## tetragonal InGaSb₂(001) [zincblende (100)]/rhombohedral AgScO₂(011̄2)
r2SCAN+rVV10 with HSE06 band edges results
valence band lineup (InGaSb₂ measured from AgScO₂): 2.64 eV
conduction band lineup (InGaSb₂ measured from AgScO₂): -0.77 eV

## F-43m GaSb(100) on P-4m2 AlInAs2(001) [zincblende (100)], fit 4
r2SCAN+rVV10 with HSE06 band edges results
remark: not checked against measurements
valence band lineup (GaSb measured from AlInAs₂): 0.85 eV
conduction band lineup (GaSb measured from AlInAs₂): 0.06 eV

## trigonal AgScSe₂(101̄2)/tetragonal LaCuOSe(101)
r2SCAN+rVV10 with HSE06 band edges results
valence band lineup (AgScSe₂ measured from LaCuOSe): 0.24 eV
conduction band lineup (AgScSe₂ measured from LaCuOSe): -1.04 eV

## C2/m Gd3BiO3(20-1) on Fm-3m CaF2(111)
r2SCAN+rVV10 with HSE06 band edges results
remark: 4f levels left out
valence band lineup (Gd₃BiO₃ measured from CaF₂): 8.42 eV
conduction band lineup (Gd₃BiO₃ measured from CaF₂): -0.46 eV